transition-state theory on r2SCAN+rVV10 gives tricarbonyl(trimethylenemethane)ruthenium adsorbed on a full inhibitor layer of methanesulfonic acid (bound by MeSO3H + OH* → CH3SO3* + H2O; 0.7 per nm²) on model SiOCH: methylated a-SiO₂, 2.8 Si-CH₃ nm⁻², 1.4 OH nm⁻² (1.45 nm² cell, gas at 10 Pa) (remark: not checked against measurements; one patch of a glass that a learned potential made; the slab may have a lower form; with estimated vibrations) a base-10 logarithm of the equilibrium fractional coverage of the intact adsorbate at 250 °C, without reactions of -9.9.